First-principles data

| formula | space group | case | functional | remark | result | experimental value |
|---|---|---|---|---|---|---|
| Rb3HCl2(10-10) | P-3m1 | t_film = 11.7 Å | HSE06 | - | calculated direct band gap 3.525 eV | - |
| Pb5S3Se2 | C2/m | - | LDA | - | calculated direct band gap 0.249 eV | - |
| Hg5S2Te3 | I-4m2 | (100) surface, 8.9 Å film | HSE06 | doubtful: the cells may differ in a second way, such as a distortion that only some of them made, so their differences needn't come from the stated change | calculated direct band gap 1.081 eV | - |
| CuSe2Cl | P21/c | - | HSE06+D3(BJ) | - | calculated direct band gap 1.648 eV | optical gap = 1.6 eV (single crystal, 298 K, spectral reflectance) |
| PtLaAs(110) | I41md | t_film = 8.9 Å | HSE06 | - | calculated direct band gap 0.428 eV | - |
| K2Li2HfSe4 | C2/m | (010) surface, 6.0 Å film | HSE06 | - | calculated direct band gap 1.455 eV | - |
| Ga2AlN2P | Imm2 | (100) surface, 8.5 Å film | PBEsol | - | calculated direct band gap 1.783 eV | - |
| CuBaAs(001) | P213 | t_film = 16.5 Å | HSEsol | - | calculated direct band gap 1.490 eV | - |
| LaCu2InO4 | P-3m1 | (11-20) surface, 5.4 Å film | r2SCAN | - | calculated direct band gap 0.727 eV | - |
| MoCa2O5(100) | C2 | t_film = 8.6 Å | LAK | - | calculated direct band gap 3.298 eV | - |
| K3Cl2I(11-20) | P-3m1 | t_film = 6.9 Å | r2SCAN+D3(BJ) | - | calculated direct band gap 4.220 eV | - |
| antifluorite dilithium sulfide | - | - | HSE06@PBE | - | calculated direct band gap 5.322 eV | - |
| In2CuAsS2(100) | I-4m2 | t_film = 4.1 Å | HSE06 | - | calculated direct band gap 1.768 eV | - |
| PbMgSe2(11-20) | R3m | t_film = 6.0 Å | sX-LDA | - | calculated direct band gap 2.021 eV | - |
| SrBaSbI(11-20) | R3m | t_film = 9.8 Å | r2SCAN | - | calculated direct band gap 1.447 eV | - |
| SnGeBi4Te8 | P2/m | isolated sheet, layer count 2 | HSE06 | - | calculated direct band gap 1.056 eV; orientationally averaged effective hole mass (harmonic average) 0.991 mₑ | - |